Simulation summary

cubic TiNbRu2 [No. 225], (111) surface plane by r²SCAN+rVV10 -> surface energy 2.85 J/m²
cubic TiWTc2 [No. 225], (311) surface plane by r²SCAN -> surface energy 3.54 J/m²
orthorhombic Mg2Rh3Si [No. 65], (100) surface plane by r²SCAN -> surface energy 1.82 J/m²
orthorhombic U2NiC3 [No. 62], (103) surface plane by r²SCAN -> surface energy 1.87 J/m²
orthorhombic TaNbW [No. 42], (113) surface plane by GGA-PBEsol -> surface energy 2.80 J/m²
cubic PtSi2 [No. 225], (110) surface plane by r²SCAN -> surface energy 0.95 J/m²
orthorhombic Sc3Co [No. 63], (010) surface plane, non-spin-polarized by r²SCAN -> surface energy 1.00 J/m²
tetragonal ZnSiBi2 [No. 122], (312) surface plane by r²SCAN -> surface energy 0.48 J/m²
tetragonal TiTa8 [No. 139], (101) surface plane by r²SCAN -> surface energy 2.58 J/m²
cubic ZrO2 [Fm-3m], (331) surface by r²SCAN -> surface energy 1.23 J/m² [experiment: ZrO2 (monoclinic, P21/c): mean surface energy 3.4 J/m² (surface enthalpy, anhydrous surface, averaged over facets, calorimetry on nanoparticles)]
tetragonal Rb3W2N5 [No. 80], (211) surface plane by r²SCAN (remark: may be polar) -> surface energy 0.93 J/m²
orthorhombic Pd2Se3 [No. 59], (001) surface plane by r²SCAN -> surface energy 0.04 J/m²
Cu15Hg8ReSi8Te24S8 [P1], (11-1) surface by r²SCAN+rVV10 -> surface energy 0.48 J/m²
monoclinic Lu12Sb3PO28 [No. 12], (40-1) surface plane by r²SCAN -> surface energy 1.16 J/m²
rhombohedral Ta2Mo5 [No. 166], (10-10) surface plane by r²SCAN -> surface energy 3.24 J/m²
cubic Al5Se8 [No. 216], (210) surface plane by r²SCAN+rVV10 (remark: perhaps lowered by a distortion) -> surface energy 0.36 J/m²